Calculated properties

Formula & Symmetry & System & Functional & Remark & Result \\
\hline
bare Ta(110) & - & surface Ta atom (bonded to 10 Ta, and to Cl and W of the adsorbate; 0.1 Å above the adsorbate-free surface's top heavy atom) beside the adsorbed product of the step WCl4* → WCl3* + Cl* (earlier: WCl5 dissociates at its bond to Cl), coverage 0.81 per nm² & r2SCAN on r2SCAN+rVV10 geometries & the product may have lower forms & net Bader charge of the tantalum atom in the ground state 0.31 e; Bader charge of Ta with the core hole (hole charge included) -0.42 e \\
hexagonal titanium silicon carbide & P6$_{3}$/mmc, #194 & Ta atom occupying a Ti lattice site, most favorable crystallographically distinct site & DFT-r2SCAN & - & partial charge on tantalum from Bader analysis 1.96 e; magnetic moment on the Ta atom 0 μB; relaxation volume ΔV$_{rel}$ 1.7 Å3; minimum Ta-C distance 2.20 Å \\
Ta interstitial in a-Si$_{2}$N$_{2}$O & - & for q = +2, averaged over cells with only the lowest-energy site of each counted & DFT-r2SCAN & a learned potential made the glass; the guest binds to a flaw of the glass in some cells & Bader partial charge of tantalum 1.97 e; total magnetization 1 μB \\
cubic tungsten mononitride & Pm$\bar{3}$m, #221 & migration of the Ta interstitial & DFT-r2SCAN & - & Bader charge of Ta in the lowest-energy configuration 1.97 e; magnetic moment of Ta in the lowest-energy state 0 μB; defect-induced volume change upon relaxation, lowest-energy state 9.3 Å3; minimum Ta-N distance in the ground state 2.14 Å \\
hydroxylated α-Al$_{2}$O$_{3}$(0001) (15.3 bridging OH/nm²) & - & Ta atom (in Br5Ta; bonded to 5 Br, and to O of the surface) of reacted TaBr5 (turned into Br5HOTa (with OH from the slab, with no bond to the surface)), areal coverage of 0.73 per square nanometer & r2SCAN on r2SCAN+rVV10 geometries & other products may be lower; less sure, as electrons probably drifted into a level that the hole pulls down & Bader charge of Ta with the core hole (hole charge included) 2.06 e; extra electrons in the adsorbate's Bader volumes with the core hole relative to the ground state (overestimate of charge transfer) 0.31 \\
MoC & P-6m2 & added Ta atom, having taken the site of one Mo, which it pushed off & DFT-r2SCAN & - & partial charge on tantalum from Bader analysis 1.81 e; magnetic moment on the Ta atom 0 μB; relaxation volume ΔV$_{rel}$ 20.9 Å3; minimum Ta-C distance 2.20 Å; minimum Ta-Mo distance 2.82 Å \\
OsAl & Pm-3m & Ta migration by the vacancy mechanism, on Al's site, paired with a vacancy of Al & DFT-r2SCAN & - & net Bader charge of the Ta atom in the transition state 1.47 e; local magnetic moment on Ta in the transition state 0 μB; saddle-point relaxation volume 5.8 Å3; nearest tantalum-osmium distance at the transition state 2.46 Å \\
Ta interstitial in a-Si$_{3}$N$_{4}$ & - & for q = +4, averaged over cells with only the lowest-energy site of each counted & DFT-r2SCAN & a learned potential made the glass; the guest binds to a flaw of the glass in some cells & Bader partial charge of tantalum 2.42 e; total magnetization 1 μB \\
bare C54-TiSi2(001) & - & Ta atom (bonded to 4 N, and to 2 Si of the surface) of intact adsorbed Ta(NtBu)(NEt2)3, coverage 0.64 per nm² & r2SCAN on r2SCAN+rVV10 geometries & the thin slab distorts; the surface is metastable, as it has a lower form; partly dissociated, with a bond stretched by over 18%; at best metastable, as a reacted form is lower; a bond of the surface opens & net Bader charge of the tantalum atom in the ground state 2.17 e; Bader charge of Ta with the core hole (hole charge included) 1.72 e; extra electrons in the adsorbate's Bader volumes with the core hole relative to the ground state (overestimate of charge transfer) 1.08 \\
TaN(001)/monoclinic HfO$_{2}$(001)/TaN(001) & - & Ta atom (bonded to 5 N at 1.97 to 2.53 Å; 2.0 Å from the defect's centre; in the electrode's outer plane) at an O vacancy (2.0 Å into the monoclinic HfO2(001) from the electrode's outer plane) in a stack & DFT-r2SCAN & one small model of the interface; the stack has a lower, rebuilt form; atoms move off their sites & ground-state net Bader charge on the tantalum atom 1.78 e \\